We ran rev-vdW-DF2 on subsurface O interstitial in Cu(111) (the most weakly bound atom of an adsorbed layer of 9.9 O atoms/nm² (5 per cell), with the others left on the surface, most stable site 2.15 to 4.3 Å deep) (remark: the layer reconstructs the surface, and other reconstructions may be lower; a whole plane shifted sideways, so it may depend on the slab's size; metastable, as a structure with a displaced host atom lies lower) and found that its vibrational frequency of O in the fixed host (lowest of three modes) is 236 cm⁻¹, its vibrational frequency of O in the fixed host (middle of three modes) is 313 cm⁻¹ and its vibrational frequency of O in the fixed host (highest of three modes) is 355 cm⁻¹.